DFT results

Mg3CdZn2Se6 (P3m1) / MACE-MPA-0 (machine-learned potential) / minimum optical phonon frequency ω_min at the Γ point (imaginary modes negative): 25.59 cm^-1